## N2O(ads) → N2(ads) + O(ads) on chd-precovered (1.9 nm⁻²) Ru(0001), 1.59 nm² cell, chd: 1,3-cyclohexadiene
rev-vdW-DF2 results
remark: this method missed its lab check on clean surfaces' barriers; the clean surface's value is doubtful; the clean surface's cell may differ in width
change in apparent activation energy relative to the clean surface, both measured from the gas phase: -0.19 eV

## SiH2I2* → SiH2I* + I* reaction on CO-precovered (6.2 CO/nm²) RuSi(110) of CsCl type with Ru/Si termination, 0.97 nm² cell
r²SCAN+rVV10//rev-vdW-DF2 results
remark: the same calculation in rev-vdW-DF2 missed its lab check on clean surfaces' barriers; the saddle has no imaginary mode on a rigid slab; the clean surface's value is doubtful
change in apparent activation energy relative to the clean surface, both measured from the gas phase: 1.87 eV

## H2* dissociation to 2 H* on tetragonal-phase WSi2(112) (Si-terminated, 8.0 Cl/nm² precoverage), 1.24 nm² cell
RPBE//rev-vdW-DF2 results
remark: the layer has a lower arrangement that the search missed; the surface itself rearranges; may include a further rebuilding of the surface; the saddle is mainly another motion than the bond's breaking; it binds differently on the clean surface
change in apparent activation energy relative to the clean surface, both measured from the gas phase: 0.27 eV

## reaction Ni(tmeda)Cl2* → Ni(tmeda)Cl* + Cl* on Ni/Si-terminated NiSi(111) precovered with 2.6 N(CH3)2 per nm², 1.54 nm² cell, tmeda: tetramethylethylenediamine
RPBE//rev-vdW-DF2 results
remark: the barrier may be too high, as the path starts above the reactants' lowest state; may be bound too weakly, as this method favours another spin; it binds differently on the clean surface
change in apparent activation energy relative to the clean surface, both measured from the gas phase: 3.07 eV

## the reaction O2* → 2 O* on Rh(111) precovered with 2.5 Me-amd per nm², 1.57 nm² cell, Me-amd: N,N'-dimethylacetamidinate
r²SCAN+rVV10//rev-vdW-DF2 results
remark: the same calculation in rev-vdW-DF2 missed its lab check on clean surfaces' barriers; the slab's lower magnetic state isn't used; the clean surface's value is doubtful; the clean surface's cell may differ in width
change in apparent activation energy relative to the clean surface, both measured from the gas phase: -0.34 eV

## dissociation of adsorbed CH3CH(CH3)OH into adsorbed CH3C(CH3)OH and H on Mo(110) with 2.3 preadsorbed Cp ligands per nm², 1.75 nm² cell
rev-vdW-DF2 results
remark: this method missed its lab check on clean surfaces' barriers; the clean surface's cell may differ in width
change in apparent activation energy relative to the clean surface, both measured from the gas phase: 0.28 eV

## reaction Ru(chd)(CO)3* → Ru(cyclo[CH2CHCHCHCHCH])(CO)3* + H* on Al-terminated RuAl(100) precovered with 16.1 H per nm², 1.61 nm² cell, chd: 1,3-cyclohexadiene
r²SCAN+rVV10//rev-vdW-DF2 results
remark: the same calculation in rev-vdW-DF2 missed its lab check on clean surfaces' barriers; it binds differently on the clean surface
change in apparent activation energy relative to the clean surface, both measured from the gas phase: -0.62 eV

## Si3H8* splitting into SiH3SiH2* and SiH3* on the (111) facet of C54-TiSi2, Si-terminated, with 10.3 CH3 per nm² preadsorbed, 1.36 nm² cell
RPBE//rev-vdW-DF2 results
remark: the layer has a lower arrangement that the search missed; the surface itself rearranges; may include a further rebuilding of the surface; only an estimate, as no saddle converged; it binds differently on the clean surface
change in apparent activation energy relative to the clean surface, both measured from the gas phase: 2.87 eV

## the reaction Co(acac)2* → Co(CH3C(O)CHC(CH2)O)(acac)* + H* on Co/Si-terminated CoSi(100) precovered with 6.4 Cl per nm², 1.56 nm² cell, acac: acetylacetonate
optB88-vdW//rev-vdW-DF2 results
remark: the same calculation in rev-vdW-DF2 missed its lab check on clean surfaces' barriers; it binds differently on the clean surface
change in apparent activation energy relative to the clean surface, both measured from the gas phase: 2.34 eV

## the reaction HCOOH* → HCOO* + H* on Ir(111) precovered with 1.9 (Cp) per nm², 1.61 nm² cell
rev-vdW-DF2 results
remark: this method missed its lab check on clean surfaces' barriers; the layer has a lower arrangement that the search missed; the clean surface's cell may differ in width
change in apparent activation energy relative to the clean surface, both measured from the gas phase: -0.10 eV

## elementary step AlI3* → AlI2* + I* on the Al-terminated (001) surface of θ-phase CuAl2 at a preadsorbed Cl coverage of 8.2 nm⁻², 1.46 nm² cell
optB88-vdW//rev-vdW-DF2 results
remark: the same calculation in rev-vdW-DF2 missed its lab check on clean surfaces' barriers; the surface itself rearranges; the layer rearranges into a higher form than its reference, and a lower one may exist; it binds differently on the clean surface; the clean surface's value is doubtful
change in apparent activation energy relative to the clean surface, both measured from the gas phase: 1.85 eV

## the reaction TiCpCl3* → Ti(cyclo[CCHCHCHCH])Cl3* + H* on Al-terminated Al3Ti(110) precovered with 7.1 CH3 per nm², 1.4 nm² cell
RPBE//rev-vdW-DF2 results
remark: the layer has a lower arrangement that the search missed; the search may have missed a lower arrangement of the layer; the layer is metastable; it binds differently on the clean surface
change in apparent activation energy relative to the clean surface, both measured from the gas phase: 2.50 eV

## the reaction Si2H6* → SiH3SiH2* + H* on Si-terminated Mo3Si(110) precovered with 8.9 Si per nm², 1.35 nm² cell
RPBE//rev-vdW-DF2 results
remark: it binds differently on the clean surface
change in apparent activation energy relative to the clean surface, both measured from the gas phase: 1.33 eV

## splitting of surface-bound SiH2I2 into adsorbed SiH2I and one iodine adatom on the silicon-terminated (10-12) face of NbSi2 precovered with 9.1 chlorine atoms per square nanometer, 1.53 nm² cell
rev-vdW-DF2 results
remark: this method missed its lab check on clean surfaces' barriers; the layer has a lower arrangement that the search missed; the surface itself rearranges; counts from the reactant's rearranged layer; the top may be too high, as its layer is in a higher form than the reactant's; the search may have missed a lower arrangement of the layer; may include a further rebuilding of the surface; it binds differently on the clean surface
change in apparent activation energy relative to the clean surface, both measured from the gas phase: 3.88 eV

## reaction SiH3N(CH3)2* → N(CH3)2* + SiH3* on Si-terminated MnP-type RhSi(011) (axes b < a < c) precovered with 3.8 N(CH3)2 per nm², 1.58 nm² cell
r²SCAN+rVV10//rev-vdW-DF2 results
remark: the same calculation in rev-vdW-DF2 missed its lab check on clean surfaces' barriers; the layer rearranges into a higher form than its reference, and a lower one may exist; only an estimate, as no saddle converged; it binds differently on the clean surface
change in apparent activation energy relative to the clean surface, both measured from the gas phase: 0.88 eV

## elementary step AlI3* → AlI2* + I* on Al3Sc(111) (Al/Sc termination) precovered with 3.0 cyclopentadienyl (Cp) per nm², 2.03 nm² cell
optB88-vdW//rev-vdW-DF2 results
remark: the same calculation in rev-vdW-DF2 missed its lab check on clean surfaces' barriers; may include a further rebuilding of the surface; it binds differently on the clean surface; the clean surface's cell may differ in width
change in apparent activation energy relative to the clean surface, both measured from the gas phase: 1.59 eV